- In2AlP3 (space group I-4m2, #119), (100) facet, 8.1 Å film: LDA ionization energy 5.52 eV
- ZrTiN2 (space group R-3m, #166), (10-10) facet, 5.3 Å film: LDA average nearest-neighbor distance ⟨d_NN⟩ 1.973 Å, separation of the film's two opposite outermost atomic planes 4.177 Å, shortest interatomic contact 1.898 Å
- NiZnSn2 (space group P-3m1), (11-20) surface, 4.2 Å film: LDA work function Φ 4.64 eV
- Ba3BAsO3 (space group P63/mmc, #194): PBE0 theoretical widest gap in the density of states around E_F 3.002 eV, theoretical gap between the highest occupied and lowest unoccupied levels 3.002 eV
- Ga2TeSe (space group P63mc, #186), sheet, 4 layers: r2SCAN+D3(BJ) cleaving energy 0.28 J/m²
- TaWSe4 (space group Pmmn, #59): PBE+D3(BJ) theoretical band-gap energy 0.00 eV
- Th (space group Fm-3m): WC average DOS within approximately ±0.2 eV of the Fermi level 1.446 states/eV per atom, average v_F 6.072 10⁵ m/s
- Pt2TlS3 (space group P-3m1): GGA-PBE a-axis lattice constant 7.199 Å, c-axis lattice parameter 6.257 Å
- TiMoS4 (space group P-6m2), neutral Mo-on-S antisite (next to 3 Mo), 24-atom cell: GFN1-xTB (tight binding) (remark: doubtful: it relaxed to a cell whose proportions differ from the given one's by over 8%) average DOS within approximately ±0.4 eV of the Fermi level 0.524 states/eV per atom
- YSc5N6 (space group P-3m1, #164), neutral vacant N site (Va_{N}) (site 3 of 3), 36-atom cell: GGA-PBEsol average DOS within approximately ±0.4 eV of the Fermi level 0.137 states/eV per atom
- Fe2CoNi (space group Cmcm, #63), (001) facet, 8.1 Å film: r²SCAN magnetic moment per atom 2.10 μ_B/atom
- FeSn2 (space group I4/mcm, #140), (101) facet, 10.2 Å film: r²SCAN (remark: not the ground state) average DOS within approximately ±0.2 eV of the Fermi level 0.519 states/eV per atom, spin polarisation in the vicinity of the Fermi level -26.52 %, maximum site-projected spin moment 2.662 μ_B
- TiSnS4 (space group Imma), (110) surface, 5.1 Å film: GGA-PBE ionization energy 6.05 eV
- NiAg (space group P-6m2, #187): GGA-PBEsol (remark: doubtful) magnetic moment per atom 0.13 μ_B/atom
- Ga3AsSb2 (space group I-4m2), (100) surface, 4.2 Å film: PBEsol+D3(BJ) ionization energy 4.71 eV
- β-brass (CuZn) (space group Pm-3m), (110) surface, 12.5 Å film: GGA-PBE average nearest-neighbor distance ⟨d_NN⟩ 2.567 Å, separation of the film's two opposite outermost atomic planes 10.82 Å, shortest interatomic contact 2.556 Å